Q: What does PBEsol+D3 give for InAlBi2 (Pmmm)?
A: The density of states N(E) averaged over approximately E$_{F}$ ± 0.2 eV is 0.444 states/eV per atom and the mean carrier speed at the Fermi energy is 9.721 10⁵ m/s.

Q: What does MACE-MPA-0 (machine-learned potential) give for monoclinic ordered Ga$_{0.5}$Al$_{0.5}$P (Cm)?
A: The average volume per atom is 20.9 Å^3/atom.

Task: estimate the rev-vdW-DF2 result for trigonal ordered WSe$_{0.25}$Te$_{1.75}$ (P3m1) (under biaxial strain of +2% in the (0001) plane, other dimensions fixed).
Answer: strain energy per atom 9.741 meV/atom and mean in-plane stress σ$_{∥}$ (positive = tensile) 3.076 GPa

Q: What does WC give for tetragonal CaBi$_{2}$Pb (P4/mmm)?
A: The calculated VBM–CBM gap is 0.00 eV.